DFT results

ordered Mg0.5Cd0.5Zn2Rh4Sn in I4/mmm | SevenNet-l3i5 (machine-learned potential) | lowest q = 0 optical phonon frequency ν_opt (minus sign if imaginary) 74.80 cm^-1
B2IrPdSc in I-4m2, in the ScIrCoB2 lattice | LDA | electronic density of states near the Fermi level (within about 0.2 eV) 0.306 states/eV per atom
Ag2O3 (silver(III) oxide) in Fdd2, biaxially strained by +2% in the (100) plane, cell otherwise fixed | HSE | theoretical E_g^dir 1.823 eV
Ba2IrS6 in Fm-3m | HSE | average volume per atom 22.0 Å³/atom